Relaxed structures from a DFT study of Pt(CH3)2(CO)2 adsorbed on Si-terminated PtSi(011) (axes b < a < c) precovered with 5.7 I per nm²

They can include metastable forms and reference structures, such as a clean host or a free molecule. Learned potentials proposed many of the starting structures, and made any amorphous part.

A slab (C4H6I9O2Pt49Si48), relaxed in rev-vdW-DF2 with the first 48 atoms held:
118
Lattice="13.2958 0 0 -5.9615 11.8844 0 0 0 27.5" pbc="T T F"
Si 6.135 1.099 6
Si 12.101 1.52 6
Si 1.321 4.07 6
Si 7.286 4.491 6
Si -3.494 7.041 6
Si 2.472 7.462 6
Si 4.988 10.012 6
Si -2.342 10.433 6
Pt 3.877 0.831 6.859
Pt 8.06 2.352 6.859
Pt -0.938 3.802 6.859
Pt 3.245 5.323 6.859
Pt 7.544 6.773 6.859
Pt -1.569 8.294 6.859
Pt 2.729 9.744 6.859
Pt 6.912 11.265 6.859
Pt 10.164 0.376 7.21
Pt 1.167 1.826 7.21
Pt 5.35 3.347 7.21
Pt 9.648 4.797 7.21
Pt 0.535 6.318 7.21
Pt 4.834 7.768 7.21
Pt -4.279 9.289 7.21
Pt 0.019 10.739 7.21
Si 7.906 0.108 8.069
Si 10.422 2.658 8.069
Si 3.091 3.079 8.069
Si 5.607 5.629 8.069
Si -1.723 6.051 8.069
Si 0.793 8.601 8.069
Si 6.758 9.022 8.069
Si -4.021 11.572 8.069
Si 4.608 0.151 9.099
Si 7.124 2.701 9.099
Si -0.206 3.122 9.099
Si 2.31 5.672 9.099
Si 8.275 6.093 9.099
Si -2.505 8.643 9.099
Si 3.461 9.065 9.099
Si 5.977 11.615 9.099
Pt 0.567 0.984 9.958
Pt 4.866 2.433 9.958
Pt 9.049 3.955 9.958
Pt 0.051 5.405 9.958
Pt 4.234 6.926 9.958
Pt 8.533 8.376 9.958
Pt -0.58 9.897 9.958
Pt 3.719 11.347 9.958
Pt 6.94 0.468 10.264
Pt 11.181 1.984 10.288
Pt 2.131 3.431 10.267
Pt 6.364 4.931 10.272
Pt -2.675 6.405 10.284
Pt 1.537 7.903 10.313
Pt 5.791 9.384 10.256
Pt -3.261 10.868 10.272
Si 2.86 1.29 11.091
Si 8.931 1.652 11.081
Si 4.123 4.617 11.082
Si 6.518 7.242 11.078
Si -0.699 7.576 11.129
Si 1.699 10.214 11.101
Si 7.785 10.565 11.079
Si -1.958 4.28 11.167
Si 0.729 4.597 12.22
Si 9.194 7.582 12.247
Si -0.437 1.242 12.283
Si 5.546 1.628 12.29
Si 8.022 4.179 12.273
Si 3.209 7.153 12.282
Si -1.59 10.146 12.284
Si 4.387 10.553 12.265
Pt 9.972 5.333 13.015
Pt 5.202 8.35 13.038
Pt 10.536 0.984 13.058
Pt 1.558 2.397 13.058
Pt 5.703 3.943 13.064
Pt -3.949 9.891 13.063
Pt 0.416 11.309 13.06
Pt 3.58 0.426 13.187
Pt 7.858 1.897 13.18
Pt 3.037 4.872 13.177
Pt 7.231 6.38 13.173
Pt 0.886 6.864 13.166
Pt -1.778 7.912 13.195
Pt 2.441 9.334 13.183
Pt 6.682 10.831 13.165
Pt -1.181 3.431 13.287
Si 1.294 0.177 14.116
Si 3.838 2.714 14.119
Si 9.83 3.133 14.125
Si 4.967 6.12 14.118
Si 7.455 8.673 14.085
Si 0.181 9.078 14.149
Si 2.705 11.625 14.108
Si -0.409 5.366 14.54
I -2.426 6.615 15.644
I 8.958 3.296 16.447
I 3.503 11.09 16.392
I 0.596 0.496 16.462
I 4.443 2.219 16.465
I 4.348 6.459 16.481
I 7.832 8.383 16.525
I -0.247 9.642 16.526
I 0.755 4.618 16.607
H 11.097 4.272 18.758
H 0.001 6.882 18.905
O 7.881 5.616 19.345
C 8.914 6.112 19.324
C -2.951 8.734 19.34
O -3.074 9.874 19.338
Pt -2.596 6.839 19.444
C -1.937 4.855 19.655
C -0.576 7.333 19.726
H -0.852 4.814 19.799
H -0.365 8.409 19.755
H 10.865 4.385 20.52
H -0.246 6.882 20.673

A slab (C4H6I9O2Pt49Si48), relaxed in rev-vdW-DF2 with the first 48 atoms held:
118
Lattice="13.2958 0 0 -5.9615 11.8844 0 0 0 27.5" pbc="T T F"
Si 6.135 1.099 6
Si 12.101 1.52 6
Si 1.321 4.07 6
Si 7.286 4.491 6
Si -3.494 7.041 6
Si 2.472 7.462 6
Si 4.988 10.012 6
Si -2.342 10.433 6
Pt 3.877 0.831 6.859
Pt 8.06 2.352 6.859
Pt -0.938 3.802 6.859
Pt 3.245 5.323 6.859
Pt 7.544 6.773 6.859
Pt -1.569 8.294 6.859
Pt 2.729 9.744 6.859
Pt 6.912 11.265 6.859
Pt 10.164 0.376 7.21
Pt 1.167 1.826 7.21
Pt 5.35 3.347 7.21
Pt 9.648 4.797 7.21
Pt 0.535 6.318 7.21
Pt 4.834 7.768 7.21
Pt -4.279 9.289 7.21
Pt 0.019 10.739 7.21
Si 7.906 0.108 8.069
Si 10.422 2.658 8.069
Si 3.091 3.079 8.069
Si 5.607 5.629 8.069
Si -1.723 6.051 8.069
Si 0.793 8.601 8.069
Si 6.758 9.022 8.069
Si -4.021 11.572 8.069
Si 4.608 0.151 9.099
Si 7.124 2.701 9.099
Si -0.206 3.122 9.099
Si 2.31 5.672 9.099
Si 8.275 6.093 9.099
Si -2.505 8.643 9.099
Si 3.461 9.065 9.099
Si 5.977 11.615 9.099
Pt 0.567 0.984 9.958
Pt 4.866 2.433 9.958
Pt 9.049 3.955 9.958
Pt 0.051 5.405 9.958
Pt 4.234 6.926 9.958
Pt 8.533 8.376 9.958
Pt -0.58 9.897 9.958
Pt 3.719 11.347 9.958
Pt 1.545 7.901 10.242
Pt 6.942 0.468 10.286
Pt 11.158 1.961 10.264
Pt 2.133 3.432 10.288
Pt 6.374 4.932 10.293
Pt -2.695 6.419 10.288
Pt 5.828 9.392 10.28
Pt -3.284 10.874 10.282
Si 2.852 1.284 11.104
Si 8.912 1.67 11.125
Si -1.97 4.274 11.073
Si 4.133 4.613 11.082
Si 6.543 7.241 11.132
Si -0.699 7.593 11.072
Si 1.707 10.208 11.088
Si 7.819 10.526 11.207
Si -0.459 1.199 12.215
Si 5.549 1.668 12.246
Si 3.239 7.184 12.239
Si -1.588 10.128 12.245
Si 4.444 10.556 12.247
Si 8.017 4.226 12.321
Si 0.706 4.602 12.255
Si 9.176 7.567 12.304
Pt 10.533 0.972 13.039
Pt 0.896 6.927 12.993
Pt 5.241 8.386 13.037
Pt 1.498 2.396 13.09
Pt -1.238 3.402 13.145
Pt 5.674 3.958 13.094
Pt 2.991 4.889 13.133
Pt 10.016 5.373 13.091
Pt -3.935 9.798 13.093
Pt 0.433 11.288 13.067
Pt 3.661 0.49 13.162
Pt -1.778 7.843 13.178
Pt 2.469 9.342 13.159
Pt 7.858 1.938 13.268
Pt 7.243 6.405 13.273
Pt 6.732 10.839 13.33
Si 3.724 2.772 14.144
Si -0.966 5.692 14.081
Si 4.91 6.164 14.069
Si 0.195 9.041 14.098
Si 2.811 11.573 14.147
Si 9.834 3.143 14.165
Si 7.457 8.675 14.341
Si 0.846 0.531 14.482
I -3.001 11.178 15.564
I 6.723 1.09 15.695
H 9.726 6.306 15.893
H -3.015 8.002 15.991
I 3.765 6.726 16.223
I 3.781 10.834 16.32
I -0.163 5.234 16.371
C -3.577 7.213 16.51
I -0.228 1.17 16.641
I 3.641 2.869 16.646
I 9.719 3.269 16.637
C 7.113 6.038 16.648
I -0.024 9.177 16.584
O 6.823 4.95 16.86
Pt 7.775 7.876 16.913
H -3.081 7.002 17.47
H -4.961 10.423 17.742
C 6.193 8.624 17.78
H -3.476 9.4 17.781
C -4.555 9.427 17.963
O 5.482 9.081 18.555
H 8.562 9.209 19.029

A slab (C4H6I9O2Pt49Si48), relaxed in rev-vdW-DF2 with the first 48 atoms held:
118
Lattice="13.2958 0 0 -5.9615 11.8844 0 0 0 27.5" pbc="T T F"
Si 6.135 1.099 6
Si 12.101 1.52 6
Si 1.321 4.07 6
Si 7.286 4.491 6
Si -3.494 7.041 6
Si 2.472 7.462 6
Si 4.988 10.012 6
Si -2.342 10.433 6
Pt 3.877 0.831 6.859
Pt 8.06 2.352 6.859
Pt -0.938 3.802 6.859
Pt 3.245 5.323 6.859
Pt 7.544 6.773 6.859
Pt -1.569 8.294 6.859
Pt 2.729 9.744 6.859
Pt 6.912 11.265 6.859
Pt 10.164 0.376 7.21
Pt 1.167 1.826 7.21
Pt 5.35 3.347 7.21
Pt 9.648 4.797 7.21
Pt 0.535 6.318 7.21
Pt 4.834 7.768 7.21
Pt -4.279 9.289 7.21
Pt 0.019 10.739 7.21
Si 7.906 0.108 8.069
Si 10.422 2.658 8.069
Si 3.091 3.079 8.069
Si 5.607 5.629 8.069
Si -1.723 6.051 8.069
Si 0.793 8.601 8.069
Si 6.758 9.022 8.069
Si -4.021 11.572 8.069
Si 4.608 0.151 9.099
Si 7.124 2.701 9.099
Si -0.206 3.122 9.099
Si 2.31 5.672 9.099
Si 8.275 6.093 9.099
Si -2.505 8.643 9.099
Si 3.461 9.065 9.099
Si 5.977 11.615 9.099
Pt 0.567 0.984 9.958
Pt 4.866 2.433 9.958
Pt 9.049 3.955 9.958
Pt 0.051 5.405 9.958
Pt 4.234 6.926 9.958
Pt 8.533 8.376 9.958
Pt -0.58 9.897 9.958
Pt 3.719 11.347 9.958
Pt 6.954 0.464 10.28
Pt 11.166 1.961 10.318
Pt 2.123 3.442 10.258
Pt 6.367 4.926 10.274
Pt -2.69 6.409 10.263
Pt 1.553 7.926 10.286
Pt 5.798 9.373 10.267
Pt -3.265 10.874 10.272
Si 2.851 1.3 11.081
Si 8.93 1.635 11.129
Si -1.969 4.272 11.105
Si 4.118 4.622 11.082
Si 6.526 7.232 11.092
Si -0.698 7.593 11.078
Si 7.79 10.559 11.081
Si 1.713 10.223 11.165
Si 5.523 1.644 12.246
Si 4.396 10.541 12.221
Si -0.459 1.212 12.284
Si 8.038 4.206 12.284
Si 0.72 4.607 12.266
Si 3.232 7.18 12.283
Si 9.211 7.568 12.29
Si -1.609 10.123 12.27
Pt 1.534 2.407 13.044
Pt 0.345 11.28 12.995
Pt 5.679 3.947 13.069
Pt 10.043 5.365 13.064
Pt 0.908 6.923 13.054
Pt 5.225 8.34 13.061
Pt -3.928 9.885 13.063
Pt 3.563 0.439 13.175
Pt 10.514 0.917 13.176
Pt 7.853 1.975 13.193
Pt -1.227 3.392 13.188
Pt 3.016 4.886 13.168
Pt 7.246 6.368 13.188
Pt -1.773 7.837 13.173
Pt 6.702 10.814 13.177
Pt 2.492 9.37 13.284
Si 1.3 0.176 14.119
Si 3.789 2.728 14.102
Si -0.962 5.684 14.108
Si 4.96 6.12 14.119
Si 7.504 8.657 14.118
Si 0.205 9.078 14.104
Si 9.811 3.133 14.159
Si 3.272 11.292 14.557
I 7.195 0.662 15.616
I -0.169 5.182 16.409
I -0.707 9.266 16.412
I 0.671 0.508 16.48
I 4.174 2.423 16.541
I 9.383 3.688 16.541
I 4.239 6.445 16.457
I 8.105 8.162 16.466
I 4.385 10.577 16.668
H -3.155 10.498 18.58
H -0.967 11.488 19.282
O -3.181 6.406 19.363
C -2.468 7.293 19.491
C -3.122 10.022 19.572
H 0.626 10.738 19.584
Pt -1.369 8.869 19.682
H -4.048 9.448 19.709
O 1.444 7.624 19.823
C 0.381 8.048 19.783
C -0.431 10.741 19.882
H -3.076 10.811 20.335
H -0.494 11.034 20.942

A slab (C4H6I9O2Pt49Si48), relaxed in rev-vdW-DF2 with the first 48 atoms held:
118
Lattice="13.2958 0 0 -5.9615 11.8844 0 0 0 27.5" pbc="T T F"
Si 6.135 1.099 6
Si 12.101 1.52 6
Si 1.321 4.07 6
Si 7.286 4.491 6
Si -3.494 7.041 6
Si 2.472 7.462 6
Si 4.988 10.012 6
Si -2.342 10.433 6
Pt 3.877 0.831 6.859
Pt 8.06 2.352 6.859
Pt -0.938 3.802 6.859
Pt 3.245 5.323 6.859
Pt 7.544 6.773 6.859
Pt -1.569 8.294 6.859
Pt 2.729 9.744 6.859
Pt 6.912 11.265 6.859
Pt 10.164 0.376 7.21
Pt 1.167 1.826 7.21
Pt 5.35 3.347 7.21
Pt 9.648 4.797 7.21
Pt 0.535 6.318 7.21
Pt 4.834 7.768 7.21
Pt -4.279 9.289 7.21
Pt 0.019 10.739 7.21
Si 7.906 0.108 8.069
Si 10.422 2.658 8.069
Si 3.091 3.079 8.069
Si 5.607 5.629 8.069
Si -1.723 6.051 8.069
Si 0.793 8.601 8.069
Si 6.758 9.022 8.069
Si -4.021 11.572 8.069
Si 4.608 0.151 9.099
Si 7.124 2.701 9.099
Si -0.206 3.122 9.099
Si 2.31 5.672 9.099
Si 8.275 6.093 9.099
Si -2.505 8.643 9.099
Si 3.461 9.065 9.099
Si 5.977 11.615 9.099
Pt 0.567 0.984 9.958
Pt 4.866 2.433 9.958
Pt 9.049 3.955 9.958
Pt 0.051 5.405 9.958
Pt 4.234 6.926 9.958
Pt 8.533 8.376 9.958
Pt -0.58 9.897 9.958
Pt 3.719 11.347 9.958
Pt -3.271 10.881 10.247
Pt 6.959 0.468 10.262
Pt 11.161 1.957 10.284
Pt 2.129 3.44 10.281
Pt 6.348 4.935 10.267
Pt -2.681 6.406 10.255
Pt 1.56 7.902 10.29
Pt 5.788 9.391 10.288
Si 2.854 1.299 11.101
Si -1.954 4.261 11.1
Si 4.102 4.635 11.119
Si 6.509 7.248 11.079
Si -0.687 7.589 11.069
Si 1.724 10.212 11.123
Si 7.778 10.568 11.081
Si 8.952 1.606 11.16
Si 5.583 1.641 12.239
Si 8.021 4.192 12.23
Si -1.576 10.16 12.244
Si -0.454 1.217 12.254
Si 0.721 4.632 12.263
Si 3.215 7.189 12.313
Si 9.187 7.593 12.252
Si 4.361 10.56 12.323
Pt 1.544 2.369 13.028
Pt 5.716 3.941 13.045
Pt 10.006 5.402 13.031
Pt -3.918 9.912 12.992
Pt 0.426 11.346 13.029
Pt 10.5 0.948 13.13
Pt 7.247 6.381 13.149
Pt 0.872 6.931 13.087
Pt -1.815 7.868 13.123
Pt 5.201 8.349 13.104
Pt 3.622 0.445 13.179
Pt -1.222 3.455 13.216
Pt 3.047 4.904 13.247
Pt 2.434 9.365 13.247
Pt 6.689 10.827 13.189
Pt 7.868 1.904 13.26
Si 1.355 0.127 14.115
Si -1.06 5.761 14.132
Si 7.513 8.674 14.086
Si 0.115 9.125 14.07
Si 4.013 2.639 14.224
Si 9.604 3.322 14.237
Si 5.024 6.107 14.159
Si 2.632 11.621 14.345
I 11.725 2.178 15.674
I 2.037 3.933 15.696
H 2.946 8.574 16.003
H 4.923 9.467 15.987
H 5.524 11.152 15.953
I -1.088 9.673 16.186
I 8.459 4.053 16.349
I 5.124 1.889 16.35
I 8.297 8.172 16.375
C 4.954 10.415 16.535
I 1.347 0.174 16.619
I -0.995 5.832 16.63
I 4.925 6.195 16.634
C 2.571 9.039 16.921
H 1.501 8.837 17.027
Pt 3.015 11.094 16.956
H 5.467 10.255 17.497
C 9.711 0.861 17.743
H 3.111 8.613 17.78
C 1.307 11.45 17.854
O 10.088 1.523 18.603
O 0.535 11.615 18.687

A slab (C4H6I9O2Pt49Si48), relaxed in rev-vdW-DF2 with the first 48 atoms held:
118
Lattice="13.2958 0 0 -5.9615 11.8844 0 0 0 27.5" pbc="T T F"
Si 6.135 1.099 6
Si 12.101 1.52 6
Si 1.321 4.07 6
Si 7.286 4.491 6
Si -3.494 7.041 6
Si 2.472 7.462 6
Si 4.988 10.012 6
Si -2.342 10.433 6
Pt 3.877 0.831 6.859
Pt 8.06 2.352 6.859
Pt -0.938 3.802 6.859
Pt 3.245 5.323 6.859
Pt 7.544 6.773 6.859
Pt -1.569 8.294 6.859
Pt 2.729 9.744 6.859
Pt 6.912 11.265 6.859
Pt 10.164 0.376 7.21
Pt 1.167 1.826 7.21
Pt 5.35 3.347 7.21
Pt 9.648 4.797 7.21
Pt 0.535 6.318 7.21
Pt 4.834 7.768 7.21
Pt -4.279 9.289 7.21
Pt 0.019 10.739 7.21
Si 7.906 0.108 8.069
Si 10.422 2.658 8.069
Si 3.091 3.079 8.069
Si 5.607 5.629 8.069
Si -1.723 6.051 8.069
Si 0.793 8.601 8.069
Si 6.758 9.022 8.069
Si -4.021 11.572 8.069
Si 4.608 0.151 9.099
Si 7.124 2.701 9.099
Si -0.206 3.122 9.099
Si 2.31 5.672 9.099
Si 8.275 6.093 9.099
Si -2.505 8.643 9.099
Si 3.461 9.065 9.099
Si 5.977 11.615 9.099
Pt 0.567 0.984 9.958
Pt 4.866 2.433 9.958
Pt 9.049 3.955 9.958
Pt 0.051 5.405 9.958
Pt 4.234 6.926 9.958
Pt 8.533 8.376 9.958
Pt -0.58 9.897 9.958
Pt 3.719 11.347 9.958
Pt 6.953 0.462 10.286
Pt 11.166 1.96 10.314
Pt 2.124 3.442 10.257
Pt 6.367 4.926 10.273
Pt -2.689 6.412 10.265
Pt 1.553 7.927 10.286
Pt 5.799 9.373 10.268
Pt -3.265 10.873 10.273
Si 2.851 1.299 11.079
Si 8.93 1.634 11.127
Si -1.969 4.271 11.1
Si 4.118 4.622 11.08
Si 6.527 7.232 11.092
Si -0.697 7.595 11.082
Si 7.791 10.558 11.083
Si 1.708 10.223 11.171
Si 5.526 1.639 12.245
Si 4.395 10.539 12.221
Si -0.458 1.209 12.282
Si 8.037 4.205 12.282
Si 0.72 4.607 12.263
Si 3.231 7.181 12.282
Si 9.213 7.569 12.291
Si -1.607 10.12 12.274
Pt 1.536 2.406 13.04
Pt 0.341 11.269 13.018
Pt 5.679 3.947 13.064
Pt 10.042 5.365 13.061
Pt 0.908 6.926 13.052
Pt 5.225 8.339 13.062
Pt -3.926 9.883 13.068
Pt 3.565 0.438 13.173
Pt 10.514 0.915 13.173
Pt 7.854 1.975 13.191
Pt -1.229 3.387 13.178
Pt 3.016 4.886 13.166
Pt 7.247 6.369 13.189
Pt -1.771 7.841 13.182
Pt 6.704 10.813 13.18
Pt 2.49 9.369 13.288
Si 1.3 0.179 14.117
Si 3.79 2.728 14.094
Si -0.964 5.681 14.095
Si 4.959 6.118 14.117
Si 7.504 8.656 14.123
Si 0.206 9.068 14.134
Si 9.811 3.134 14.153
Si 3.277 11.29 14.555
I 7.197 0.663 15.611
I -0.177 5.119 16.378
I 0.672 0.525 16.483
I 4.183 2.435 16.529
I 9.375 3.691 16.537
I 4.23 6.448 16.455
I 8.112 8.157 16.468
I -0.59 9.213 16.485
I 4.398 10.591 16.664
H -2.264 5.791 18.991
O 11.353 1.552 19.383
C 11.993 2.496 19.482
H 1.492 6.176 19.483
H -0.168 6.819 19.62
O 2.583 3.104 19.72
C 1.492 3.45 19.662
Pt -0.309 4.139 19.694
C -2.142 5.152 19.879
H 10.28 4.494 19.961
C 0.523 6.049 19.984
H -2.099 5.796 20.768
H 0.673 6.193 21.066

A slab (C4H6I9O2Pt49Si48), relaxed in rev-vdW-DF2 with the first 48 atoms held:
118
Lattice="13.2958 0 0 -5.9615 11.8844 0 0 0 27.5" pbc="T T F"
Si 6.135 1.099 6
Si 12.101 1.52 6
Si 1.321 4.07 6
Si 7.286 4.491 6
Si -3.494 7.041 6
Si 2.472 7.462 6
Si 4.988 10.012 6
Si -2.342 10.433 6
Pt 3.877 0.831 6.859
Pt 8.06 2.352 6.859
Pt -0.938 3.802 6.859
Pt 3.245 5.323 6.859
Pt 7.544 6.773 6.859
Pt -1.569 8.294 6.859
Pt 2.729 9.744 6.859
Pt 6.912 11.265 6.859
Pt 10.164 0.376 7.21
Pt 1.167 1.826 7.21
Pt 5.35 3.347 7.21
Pt 9.648 4.797 7.21
Pt 0.535 6.318 7.21
Pt 4.834 7.768 7.21
Pt -4.279 9.289 7.21
Pt 0.019 10.739 7.21
Si 7.906 0.108 8.069
Si 10.422 2.658 8.069
Si 3.091 3.079 8.069
Si 5.607 5.629 8.069
Si -1.723 6.051 8.069
Si 0.793 8.601 8.069
Si 6.758 9.022 8.069
Si -4.021 11.572 8.069
Si 4.608 0.151 9.099
Si 7.124 2.701 9.099
Si -0.206 3.122 9.099
Si 2.31 5.672 9.099
Si 8.275 6.093 9.099
Si -2.505 8.643 9.099
Si 3.461 9.065 9.099
Si 5.977 11.615 9.099
Pt 0.567 0.984 9.958
Pt 4.866 2.433 9.958
Pt 9.049 3.955 9.958
Pt 0.051 5.405 9.958
Pt 4.234 6.926 9.958
Pt 8.533 8.376 9.958
Pt -0.58 9.897 9.958
Pt 3.719 11.347 9.958
Pt 1.549 7.893 10.245
Pt 6.941 0.464 10.271
Pt 11.152 1.959 10.266
Pt 2.139 3.431 10.297
Pt 6.368 4.927 10.28
Pt -2.691 6.42 10.27
Pt 5.823 9.393 10.278
Pt -3.274 10.881 10.284
Si 2.858 1.288 11.132
Si 8.91 1.662 11.137
Si -1.989 4.274 11.082
Si 4.134 4.613 11.1
Si 6.537 7.233 11.086
Si -0.693 7.59 11.076
Si 1.728 10.196 11.089
Si 7.804 10.565 11.152
Si -0.449 1.224 12.209
Si -1.591 10.13 12.241
Si 4.423 10.551 12.238
Si 5.556 1.648 12.263
Si 8.049 4.207 12.307
Si 0.735 4.608 12.266
Si 3.236 7.176 12.268
Si 9.205 7.566 12.285
Pt 10.519 0.972 13.046
Pt 0.903 6.926 13.025
Pt 5.239 8.362 13.021
Pt -3.941 9.833 13.015
Pt 0.431 11.274 13.007
Pt 1.502 2.4 13.12
Pt -1.229 3.405 13.141
Pt 5.695 3.944 13.083
Pt 10.037 5.394 13.103
Pt 3.66 0.489 13.201
Pt 3.015 4.891 13.17
Pt 7.256 6.384 13.193
Pt -1.776 7.848 13.177
Pt 2.474 9.361 13.19
Pt 7.847 1.936 13.263
Pt 6.7 10.882 13.258
Si -0.976 5.705 14.083
Si 4.966 6.138 14.102
Si 7.449 8.71 14.128
Si 0.186 9.061 14.09
Si 3.754 2.765 14.163
Si 9.837 3.174 14.171
Si 2.793 11.605 14.218
Si 0.8 0.534 14.503
I -3.109 11.153 15.596
I 7.143 1.196 15.929
I 3.868 10.412 16.169
I -0.412 5.166 16.413
I 4.175 6.556 16.405
I 7.844 8.3 16.539
I -0.362 1.175 16.626
I -0.16 9.193 16.552
I 3.772 2.757 16.659
O 7.485 4.705 16.832
C 8.398 4.457 17.478
H -2.996 6.689 17.995
Pt 9.917 4.112 18.617
C 9.871 2.184 18.665
O 9.837 1.06 18.889
C 10.051 6.184 18.94
H 9.087 6.579 19.295
H -1.01 4.775 19.67
H -2.473 6.416 19.684
H -1.214 3.015 19.893
C -1.73 3.984 19.918
H -2.087 4.16 20.944

A slab (I9Pt48Si48), relaxed in rev-vdW-DF2 with the first 48 atoms held:
105
Lattice="13.2958 0 0 -5.9615 11.8844 0 0 0 27.5" pbc="T T F"
Si 6.135 1.099 6
Si 12.101 1.52 6
Si 1.321 4.07 6
Si 7.286 4.491 6
Si -3.494 7.041 6
Si 2.472 7.462 6
Si 4.988 10.012 6
Si -2.342 10.433 6
Pt 3.877 0.831 6.859
Pt 8.06 2.352 6.859
Pt -0.938 3.802 6.859
Pt 3.245 5.323 6.859
Pt 7.544 6.773 6.859
Pt -1.569 8.294 6.859
Pt 2.729 9.744 6.859
Pt 6.912 11.265 6.859
Pt 10.164 0.376 7.21
Pt 1.167 1.826 7.21
Pt 5.35 3.347 7.21
Pt 9.648 4.797 7.21
Pt 0.535 6.318 7.21
Pt 4.834 7.768 7.21
Pt -4.279 9.289 7.21
Pt 0.019 10.739 7.21
Si 7.906 0.108 8.069
Si 10.422 2.658 8.069
Si 3.091 3.079 8.069
Si 5.607 5.629 8.069
Si -1.723 6.051 8.069
Si 0.793 8.601 8.069
Si 6.758 9.022 8.069
Si -4.021 11.572 8.069
Si 4.608 0.151 9.099
Si 7.124 2.701 9.099
Si -0.206 3.122 9.099
Si 2.31 5.672 9.099
Si 8.275 6.093 9.099
Si -2.505 8.643 9.099
Si 3.461 9.065 9.099
Si 5.977 11.615 9.099
Pt 0.567 0.984 9.958
Pt 4.866 2.433 9.958
Pt 9.049 3.955 9.958
Pt 0.051 5.405 9.958
Pt 4.234 6.926 9.958
Pt 8.533 8.376 9.958
Pt -0.58 9.897 9.958
Pt 3.719 11.347 9.958
Pt 6.94 0.469 10.266
Pt 11.182 1.984 10.288
Pt 2.131 3.431 10.266
Pt 6.364 4.931 10.272
Pt -2.675 6.405 10.285
Pt 1.538 7.903 10.315
Pt 5.791 9.384 10.257
Pt -3.261 10.868 10.273
Si 2.86 1.29 11.091
Si 8.932 1.652 11.083
Si 4.123 4.617 11.081
Si 6.518 7.242 11.08
Si -0.698 7.576 11.126
Si 1.698 10.214 11.103
Si 7.785 10.565 11.08
Si -1.958 4.281 11.168
Si 0.728 4.597 12.22
Si 9.192 7.583 12.245
Si -0.438 1.24 12.282
Si 5.548 1.626 12.29
Si 8.02 4.178 12.273
Si 3.208 7.154 12.282
Si -1.59 10.15 12.282
Si 4.387 10.551 12.265
Pt 9.97 5.33 13.012
Pt 5.203 8.349 13.039
Pt 10.536 0.983 13.057
Pt 1.558 2.398 13.057
Pt 5.702 3.942 13.065
Pt -3.95 9.89 13.065
Pt 0.415 11.307 13.066
Pt 3.58 0.427 13.186
Pt 7.859 1.898 13.184
Pt 3.035 4.872 13.176
Pt 7.233 6.381 13.174
Pt 0.883 6.859 13.173
Pt -1.777 7.92 13.188
Pt 2.44 9.332 13.184
Pt 6.683 10.829 13.165
Pt -1.178 3.429 13.287
Si 1.293 0.177 14.113
Si 3.836 2.715 14.117
Si 9.834 3.13 14.13
Si 4.967 6.121 14.115
Si 7.456 8.672 14.097
Si 2.704 11.625 14.108
Si 0.184 9.074 14.156
Si -0.392 5.349 14.556
I -2.437 6.607 15.607
I 3.499 11.083 16.392
I 0.577 0.507 16.451
I 4.438 2.222 16.464
I 9.027 3.293 16.474
I 4.331 6.466 16.472
I 7.841 8.377 16.535
I -0.241 9.602 16.544
I 0.722 4.643 16.665
